DFT results

DFT (r2SCAN) gives PdY2BaO5 (P4/mbm) (at 600 K) a lattice thermal conductivity (a) of 1.7 W/(m K), a lattice thermal conductivity (b) of 1.7 W/(m K) and a lattice thermal conductivity (c) of 2.3 W/(m K).

DFT (r2SCAN) gives PdPbF4 (I4/mcm) (at 300 K) a lattice thermal conductivity of 1.9 W/(m K), an isotopically pure lattice thermal conductivity of 1.9 W/(m K), a lattice thermal conductivity in 100 nm grains of 1.6 W/(m K), a lattice thermal diffusivity of 0.81 mm²/s, an isochoric heat capacity of 2.36 MJ/(m³ K) and a heat capacity weighted anharmonic linewidth percent of frequency of 5.8.